First-principles data

crystal	case	functional	remark	result
Rh(cyclo[CH2CHCHCHCHCH])(MeCp) adsorbed on Rh(111)	-	rev-vdW-DF2	-	shortest bond from adsorbate Rh to surface Rh 2.43 Å; shortest bond from adsorbate C to surface Rh 2.11 Å; longest C-C bond length within the adsorbate 1.53 Å; longest Rh-C bond length within the adsorbate 2.11 Å
amorphous SiO2 with 4.1 OH per 100 Å² of surface	reaction O-H* + Mo(C6H6)2 → O-Mo(C6H6)(C6H6·H)* at a full inhibitor layer of bis(dimethylamino)dimethylsilane (bound by SiMe2(NMe2)2 + H* → SiC4H12N* + C2H7N; 2.1 per nm²), less one molecule per cell,, in-plane cell area 1.45 nm²	r²SCAN+rVV10	a spectator ligand has slipped on or left its metal; one patch of a glass that a learned potential made; the reference layer relaxed to a lower form; the slab has a lower form	reacting H-C distance at the transition state 1.95 Å; reacting Mo-O distance at the transition state 2.22 Å; reacting O-H distance at the transition state 1.35 Å; reacting Mo-C distance at the transition state 2.22 Å
aqueous conversion of [ZrCl(OH)(H2O)6]²⁺ (dodecahedral, singlet) to [ZrCl(OH)(H2O)4]²⁺ (octahedral, singlet)	balanced with H2O(l)	ωB97M-V/SMD//B3LYP-D4 with no outer waters	not checked against measurements	standard Gibbs energy change at 25 °C 8.4 kJ/mol
gas-phase dissociation GaMe(iPr) → GaMe + iPr	-	ωB97M-V//ωB97X-D3(BJ)	not checked against measurements	bond dissociation energy at 0 K 0.96 eV
homogeneous gas reaction MoOF4 + SiCl3 → MoOF3 + SiCl3F (abstraction route)	-	ωB97M-V//ωB97X-D3(BJ)	this method missed its lab check on activation energies; part of the path wasn't followed, so the barrier may be higher	transition-state enthalpy at 298 K (relative to the separated reactants, doublet path) -9.1 kJ/mol
decomposition of surface-bound COOH to surface-bound CO2 and hydrogen adatom on Co(0001)	-	harmonic transition-state theory on RPBE//rev-vdW-DF2	-	log10 of the forward rate constant in s⁻¹ (200 °C) 4.9; log10 of the forward rate constant in s⁻¹ (300 °C) 6.4; log10 of the forward rate constant in s⁻¹ (400 °C) 7.5; log10 of the backward rate constant in s⁻¹ (300 °C, per site at unit coverages) -2.5
I⁻ production by DEA to gas-phase InFI2 with InFI as the neutral fragment	-	B2GP-PLYP-D3(BJ)//ωB97X-D3(BJ)	not checked against measurements	thermochemical threshold energy at 0 K -0.34 eV
gaseous CF2BrI	name: bromodifluoroiodomethane	ωB97M-V//ωB97X-D3(BJ)	-	I 5p share of the orbital emptied by vertical ionization 83 %; Br 4p share of the orbital emptied by vertical ionization 17 %; root-mean-square radius of the orbital emptied by vertical ionization 1.9 Å